TlCs₂AsTe₃ (#198) was studied in r²SCAN+rVV10, where its calculated band gap equals 1.38 eV.